With PBEsol, we obtain for monoclinic NiCr3NbTa (#10) a density of states within about 0.4 eV of the Fermi energy of 1.203 states/eV per atom. With r²SCAN, we obtain for silver replacing iridium (Ag_Ir) (site 2 of 3) in tetragonal CoRh4Ir5 (#123) (20% Ag doping) a density of states within about 0.4 eV of the Fermi energy of 1.047 states/eV per atom, a near-E_F spin polarization of -5.25 %, a total spin magnetic moment of the cell of 2.69 Bohr magnetons and a maximum local spin moment of 2.125 Bohr magnetons. Calculations on hexagonal Mg15Sb (#187) with r2SCAN+SOC yield a density of states within about 0.4 eV of the Fermi energy of 0.373 states/eV per atom. Calculations on neutral antisite scandium on the lanthanum sublattice (Sc_La) in cubic Ni4ScLa (#216) (supercell size: 24 atoms) with r2SCAN+rVV10 yield a density of states within about 0.4 eV of the Fermi energy of 0.697 states/eV per atom.